monoclinic ordered Mg$_{0.5}$Hg$_{0.5}$Cu$_4$P$_2$ (C2/m)
functional: DFT-LDA
remark: doubtful: it includes the strain energy of another functional's geometry
energy of mixing ΔE$_{mix}$ (reference states: MgCu$_4$P$_2$ and HgCu$_4$P$_2$, both in space group R$\bar{3}$m): -31.98 meV per atom